- TiB₂/o-ZrO₂/TiB₂ stack in short circuit ((001)-oriented Pca2_1 film, B-terminated (0001) electrodes), 8-cation-plane slab, TiB₂ of AlB₂ type strained in plane to fit the ferroelectric, abrupt interfaces, no domain walls, P taken relative to the cubic CaF2-type phase, planes counted from the interface where P points into the film: r2SCAN+rVV10 (remark: not checked against measurements) layer-projected DOS at the Fermi energy, cation layer 7 0.0034 per eV per cation, layer-projected DOS at the Fermi energy, cation layer 8 0.074 per eV per cation
- a shorted capacitor of polar (Pca21) Hf0.5Zr0.5O2 (001) between Hf(0001) electrodes, 8 cation planes thick, ordered alloy, hcp Hf strained to fit the film, abrupt single-domain model, polarization counted from cubic fluorite, polarized from bottom to top, with one O moved from the film's outermost layer into the electrode at the bottom interface, one per 79 Å², neutral cell, planes counted from the interface that the polarization points away from: r2SCAN+rVV10 (remark: not checked against measurements; the electrode is strained by up to 5.1%) layer-projected DOS at the Fermi energy, cation layer 7 0.021 per eV per cation, layer-projected DOS at the Fermi energy, cation layer 8 0.27 per eV per cation